Computed values

At the CCSD(T)//ωB97X-D3(BJ) level, the gas-phase dissociative electron attachment e⁻ + TeOF2 → TeOF⁻ + F (remark: not checked against measurements) shows a thermochemical threshold energy at 0 K of 2.23 eV.

According to detailed balance with unit sticking on rev-vdW-DF2, Al(CH3CH(CH2)CH3)2Cp adsorbed on Al-terminated θ-CuAl2(001) (remark: this method missed its lab check on binding energies) has a log10 of the desorption rate constant in s⁻¹ (200 °C) of 6.0, a log10 of the desorption rate constant in s⁻¹ (300 °C) of 8.3 and a log10 of the desorption rate constant in s⁻¹ (400 °C) of 10.0.

At the HSE06 ΔSCF on r2SCAN geometries level, an O atom (neighbours Zn at 1.94 Å (which has 4 O), Zn at 1.95 Å (4 O), In at 2.11 Å (5 O), Zn at 2.33 Å (5 O)) in InGaZnO4 with an amorphous structure (defect-free, quenched sample 1) (remark: not checked against measurements; a learned potential made the glass) shows a core-level O 1s binding-energy shift (relative to its element's mean in the defect-free film) of 0.09 eV.

At the detailed balance with unit sticking on optB88-vdW//rev-vdW-DF2 level, Al(N(CH3)2)2(Me-amd) adsorbed on Al-terminated RuAl(100) (Me-amd: N,N'-dimethylacetamidinate) (remark: the same calculation in rev-vdW-DF2 missed its lab check on binding energies) shows a log10 of the desorption rate constant in s⁻¹ (200 °C) of -7.0, a log10 of the desorption rate constant in s⁻¹ (300 °C) of -1.6 and a log10 of the desorption rate constant in s⁻¹ (400 °C) of 2.2.